| formula | space group | functional | isochoric specific heat at 298 K [J/(g K)] |
|---|---|---|---|
| NbLiO2 | R3m, #160 | r2SCAN meta-GGA | 0.561 |
| VSiF6 | R-3, #148 | r2SCAN+U | 0.767 |
| ordered Mg0.25Zn0.75F2 | Cm, #8 | r2SCAN meta-GGA | 0.685 |
| GaScCaS4 | Imma, #74 | r2SCAN meta-GGA | 0.558 |